Zn4Te3Se in P-43m, tellurium vacancy (VTe) / r²SCAN+rVV10 with HSE06 band edges / emission width at 300 K (hole capture at charge -2): 0.27 eV
hexagonal cesium cadmium bromide, silver substitutional on cadmium (AgCd) / r²SCAN+rVV10 with HSE06 band edges / emission width at 300 K (electron capture at charge 0): 0.50 eV
InAlP2 in P-4m2, P on In's site / HSE06 / emission width at 300 K (electron capture at charge +2): 0.30 eV
titanium trisulfide in P2_1/m, arsenic substitutional on sulfur (AsS), 2e Wyckoff site, (x, y, z) = (0.03, 0.25, 0.82) / r²SCAN+rVV10 with HSE06 band edges (remark: further charges may be stable) / emission width at 300 K (hole capture at charge -1): 0.25 eV
MgBeO2 in Pna2_1, lithium substitutional on beryllium (LiBe) / r²SCAN with HSE06 band edges (remark: further charges may be stable) / emission width at 300 K (electron capture at charge 0): 0.82 eV
Sc2In4O9 in P-3c1, oxygen self-interstitial (O_{i}) / r²SCAN with HSE06 band edges / emission width at 300 K (hole capture at charge -2): 0.61 eV
cesium scandium molybdate in P-3m1, molybdenum-on-scandium antisite (MoSc) / r²SCAN with HSE06 band edges (remark: further charges may be stable) / emission width at 300 K (electron capture at charge +2): 0.62 eV
aluminum oxide in Pbcn, aluminum vacancy (VAl) / r²SCAN with HSE06 band edges / emission width at 300 K (electron capture at charge -2): 0.82 eV
GaAl2N3 in Cc, magnesium substitutional on gallium (MgGa) / r²SCAN with HSE06 band edges (remark: further charges may be stable) / emission width at 300 K (electron capture at charge 0): 0.52 eV
BaSr2F6 in I4/mmm, Ba vacancy / r²SCAN with HSE06 band edges (remark: further charges may be stable) / emission width at 300 K (electron capture at charge -1): 1.02 eV
tristrontium tungstate in P2_1/c, fluorine substitutional on oxygen (FO), 4e Wyckoff site, (x, y, z) = (0.27, 0.74, 0.44) / r²SCAN with HSE06 band edges (remark: further charges may be stable) / emission width at 300 K (hole capture at charge 0): 0.69 eV
GaAl3Sb4 in P-43m, gallium vacancy (VGa) / r²SCAN+rVV10 with HSE06 band edges (remark: further charges may be stable) / emission width at 300 K (hole capture at charge -2): 0.17 eV
MgZnSe2 in Cm, zinc-on-selenium antisite (ZnSe), on the 2a site, fractional coordinates 0.93, 0, 0.32 / r²SCAN+rVV10 with HSE06 band edges (remark: further charges may be stable) / emission width at 300 K (hole capture at charge 0): 0.49 eV
Zn8Se7S in F-43m, sulfur self-interstitial (S_{i}) / r²SCAN with HSE06 band edges / emission width at 300 K (electron capture at charge +1): 0.30 eV
YAl3N4 in Cm, samarium substitutional on yttrium (SmY) / r²SCAN with HSE06 band edges / emission width at 300 K (electron capture at charge +1): 0.56 eV
low quartz (silica), zinc substitutional on silicon (ZnSi) / DD-RSH-CAM / emission width at 300 K (electron capture at charge -1): 0.96 eV
Mg2HgZnS4 in I-42m, Li on Hg's site / r²SCAN with HSE06 band edges (remark: further charges may be stable) / emission width at 300 K (electron capture at charge 0): 0.49 eV
double perovskite barium magnesium tungstate in Fm-3m, nitrogen substitutional on oxygen (NO) / r²SCAN with HSE06 band edges / emission width at 300 K (electron capture at charge 0): 0.73 eV
15R-silicon carbide in R3m, boron substitutional on carbon (BC), on the 3a site, fractional coordinates 0, 0, 0.05 / r²SCAN with HSE06 band edges (remark: further charges may be stable) / emission width at 300 K (electron capture at charge 0): 0.37 eV
scandium dioxide in C2/m, nitrogen substitutional on oxygen (NO), atomic position 4i: 0.4, 0, 0.55 / r²SCAN with HSE06 band edges (remark: further charges may be stable) / emission width at 300 K (electron capture at charge 0): 0.71 eV
lithium boron nitride in P2_1/c, boron vacancy (VB) / r²SCAN with HSE06 band edges / emission width at 300 K (hole capture at charge 0): 0.73 eV
Ba2WO3F4 in Cc, oxygen vacancy (VO), on the 4a site, fractional coordinates 0.06, 0.41, 0.18 / r²SCAN with HSE06 band edges (remark: further charges may be stable) / emission width at 300 K (hole capture at charge +1): 0.80 eV
Al17O21N3 in P1, C on N's site, site 1a at 0.48 0.24 0.51 / r²SCAN with HSE06 band edges / emission width at 300 K (hole capture at charge -1): 0.78 eV
RbTi2Br9 in P2/c, oxygen substitutional on bromine (OBr), Wyckoff 2f, x = 0.5, y = 0.46, z = 0.25 / r²SCAN+rVV10 with HSE06 band edges / emission width at 300 K (electron capture at charge 0): 0.47 eV